Within HISS, a C dangling bond (backed by three Si) with added NH2 near the interface of SiO2 on the polar faces of 4H-SiC (1.0 Å into the 4H-SiC from interface 2, the C face, (000-1), of 4H-SiC against SiO2) (remark: one site in one model; one charge is only metastable; a lower structure may be missing; the defect moves or rebonds away from this site; its depth differs with its charge; the same calculation in HSE06 missed its lab check) is found to have a transition level above valence band of 4H-SiC (+2/+1) of -0.29 eV.